HISS+SOC predicts that a tetragonal CaLaS2(110) slab (P4/mmm) (8.6 Å film) (remark: doubtful) has a D(E) averaged from about 0.2 eV below to about 0.2 eV above EF of 0.272 states/eV per atom.

r2SCAN gives BaMg3La2 (P4/mmm) a volume per atom of 35 Å^3/atom.

PBEsol predicts that a (0001)-oriented slab of NbRu3 (about 9 Å thick) has a cell length a of 5.513 angstrom, an average nearest-neighbor distance of 2.569 angstrom and a vertical distance between the top and bottom atoms of 6.412 angstrom.

HSE06 gives a hexagonal Sc4SnC2Se(11-20) slab (P-6m2) (8.5 Å film) an E_vac − E_CBM of 3.3 eV.